Computed values

Within HSE06 on r2SCAN geometries, an O atom (bonded to 2 Ga and 1 Zn; 2.64 Å from the defect) at an O vacancy (charge +2; the missing O was bonded to 2 In and 1 Zn; nearest metals Zn at 2.1 Å, In at 2.2 Å, In at 2.4 Å, Ga at 3.1 Å and Ga at 3.4 Å) in InGaZnO4 with an amorphous structure (remark: such values missed their lab check; a learned potential made the glass) is found to have a C_Q (e²qQ/h) of ¹⁷O of 4.60 MHz. An O atom (bonded to 1 In, 1 Ga and 1 Zn at 1.86 to 2.15 Å) in amorphous oxide with a metal composition of In:Ga:Zn = 1:2:1 (defect-free, quenched sample 2) was studied in HSE06 on r2SCAN geometries (remark: such values missed their lab check; a learned potential made the glass), where its C_Q (e²qQ/h) of ¹⁷O equals 5.12 MHz. An O atom (bonded to 3 In and 1 Ga at 1.94 to 2.28 Å) in amorphous In-Ga-Zn oxide (In:Ga:Zn = 3:1:2) (defect-free, quenched sample 4) was studied in HSE06 on r2SCAN geometries (remark: such values missed their lab check; a learned potential made the glass), where its C_Q (e²qQ/h) of ¹⁷O equals -2.97 MHz. An O atom (neighbours In at 2.15 Å (which has 5 O), In at 2.16 Å (4 O), In at 2.23 Å (5 O), In at 2.30 Å (7 O); 2.69 Å from the defect) at an O vacancy holding two H (charge 0; as two H on metals; the missing O was bonded to 4 In; nearest metals In at 2.1 Å, In at 2.4 Å, In at 2.7 Å, In at 2.8 Å and In at 3.5 Å) in In2O3 with an amorphous structure was studied in LAK on r2SCAN geometries (remark: such values missed their lab check; a learned potential made the glass; includes a lasting rearrangement of the glass), where its C_Q (e²qQ/h) of ¹⁷O equals -2.49 MHz and its EFG asymmetry parameter η equals 0.76. An O atom (bonded to 4 Zn; 3.68 Å from the defect) at an O vacancy holding two H (charge +2; as one H on metal and a hydroxyl; the missing O was bonded to 2 In and 2 Zn; nearest metals Zn at 1.8 Å, Zn at 2.3 Å, In at 2.5 Å, In at 2.6 Å and Zn at 2.8 Å) in amorphous In-Zn oxide (In:Zn = 1:3) was studied in HSE06 on r2SCAN geometries (remark: such values missed their lab check; a learned potential made the glass), where its C_Q (e²qQ/h) of ¹⁷O equals 1.58 MHz. An O atom (bonded to 2 In, 1 Ga and 1 Zn; 2.92 Å from the defect) at interstitial H (charge -1; as H on metal; nearest metals Ga at 1.8 Å, In at 2.0 Å, Zn at 2.5 Å, In at 3.1 Å and Ga at 3.2 Å) in amorphous oxide with a metal composition of In:Ga:Zn = 2:1:1 was studied in HSE06 on r2SCAN geometries (remark: such values missed their lab check; a learned potential made the glass; usually not the lowest form at this charge), where its C_Q (e²qQ/h) of ¹⁷O equals 3.24 MHz. An O atom (bonded to 1 Ga and 2 Zn at 1.85 to 1.97 Å) in amorphous In-Ga-Zn oxide (In:Ga:Zn = 1:1:2) (defect-free, quenched sample 1) was studied in r2SCAN (remark: such values missed their lab check; a learned potential made the glass; the sign means little, as η is near 1), where its C_Q (e²qQ/h) of ¹⁷O equals 4.09 MHz and its EFG asymmetry parameter η equals 0.98. An O atom (bonded to 2 Ga; to 3 Ga without the defect; 2.14 Å from the defect) at interstitial H (charge +1; as a hydroxyl; nearest metals Ga at 2.5 Å, Zn at 2.7 Å, In at 2.8 Å, Ga at 3.4 Å and Ga at 3.4 Å) in amorphous oxide with a metal composition of In:Ga:Zn = 1:3:2 was studied in r2SCAN (remark: such values missed their lab check; a learned potential made the glass; the sign means little, as η is near 1), where its C_Q (e²qQ/h) of ¹⁷O equals -6.12 MHz and its EFG asymmetry parameter η equals 0.99. Within LAK on r2SCAN geometries, an O atom (bonded to 2 In and 1 Zn at 1.99 to 2.15 Å) in amorphous In-Zn oxide (In:Zn = 2:1) (defect-free, quenched sample 1) (remark: such values missed their lab check; a learned potential made the glass) is found to have a C_Q (e²qQ/h) of ¹⁷O of 5.08 MHz. Within LAK on r2SCAN geometries, an O atom (bonded to 2 Ga and 1 Zn at 1.82 to 1.97 Å) in amorphous In-Ga-Zn oxide (In:Ga:Zn = 2:2:1) (defect-free, quenched sample 2) (remark: such values missed their lab check; a learned potential made the glass) is found to have a C_Q (e²qQ/h) of ¹⁷O of 4.84 MHz. An O atom (of a hydroxyl; neighbours In at 2.25 Å (which has 5 O), In at 2.31 Å (5 O), In at 2.50 Å (5 O); H at 0.973 Å; 0.97 Å from the defect) at interstitial H (charge -1; as a hydroxyl; nearest metals In at 2.6 Å, Zn at 2.6 Å, In at 2.6 Å, Zn at 2.7 Å and In at 2.9 Å) in amorphous In-Zn oxide (In:Zn = 1:1) was studied in HSE06 on r2SCAN geometries (remark: such values missed their lab check; a learned potential made the glass; it may ionize in a larger cell; metals trap two of the electrons, and in HSE06 such forms are almost never as stable as charge +1), where its C_Q (e²qQ/h) of ¹⁷O equals -6.25 MHz and its EFG asymmetry parameter η equals 0.54. An O atom (bonded to 1 In and 3 Zn; 3.02 Å from the defect) at an O vacancy holding one H (charge +1; as H on metal; the missing O was bonded to 4 Zn; nearest metals Zn at 2.1 Å, Zn at 2.3 Å, Zn at 2.4 Å, Zn at 2.6 Å and Zn at 3.3 Å) in amorphous oxide with a metal composition of In:Ga:Zn = 1:1:4 was studied in LAK on r2SCAN geometries (remark: such values missed their lab check; a learned potential made the glass; includes a lasting rearrangement of the glass), where its C_Q (e²qQ/h) of ¹⁷O equals 2.25 MHz.